Computed values

When As-doped Σ3 (111)[1-10] symmetric tilt grain boundary of fcc Cu (areal solute density 1/0.66 nm⁻²) is calculated with r²SCAN (remark: not checked against measurements), the solute segregation energy at the fracture surface, lowest-energy site of both surfaces, relative to a substitutional site in bulk Cu (negative means attraction to the surface) is -1.33 eV.
When Pt at the coincidence-lattice interface between Cu(111) and Si-terminated 3C-SiC(111) (one solute per 0.72 nm² of interface, lattice-matched at 13:9 surface cells with a 13.9° twist, mismatch strain of -1.4% and -1.4% taken up by SiC) is calculated with r²SCAN (remark: not checked against measurements; an idealized interface, with no sites tried inside the SiC; the conductor would break within itself first; includes a transfer of charge that parted faces wouldn't have), the surface segregation energy E_seg^surf relative to substitution in bulk Cu, solute on the SiC fracture surface (negative if bound) is -0.64 eV.